Q: What does DFT-r2SCAN give for Sr4PdAg3 [R-3m]?
A: The average volume per atom is 28.5 Å³ per atom.